Simulation summary

1. a-HfO2 (6.7 OH/nm²), reaction O-[C6H12BO2]* + HfCl4 → O-HfCl3* + [C6H12BO2]Cl at a full inhibitor layer of pinacolborane (bound by HBpin + H* → BC6H12O2* + H2; 3.3 per nm²), 1.19 nm² cell: optB88-vdW//r²SCAN+rVV10 (remark: not checked against measurements; a surface atom is drawn up, over an unknown barrier; an unconfirmed saddle; includes a rearrangement of the surface; one patch of a glass that a learned potential made; other bonds change too; the top may be a constrained point on the way into the layer) apparent barrier (transition state vs. separated reactants) 0.97 eV, transition-state energy relative to the adsorbed state 1.56 eV